DFT results

crystal & symmetry & method & worst-axis ρ$_{0λ}$ [×10⁻¹⁶ Ω m²] \\
\hline
Ag$_{2}$Sc$_{3}$La & P4/mmm & r2SCAN & 48.9 \\
Rh$_{6}$MnTi & P4/mmm & r2SCAN & 10.9 \\
Ta$_{5}$Sb$_{4}$ & I4/m & r2SCAN & 29.5 \\
Al$_{5}$Pd$_{3}$Sr & Cmcm & r2SCAN & 35.8 \\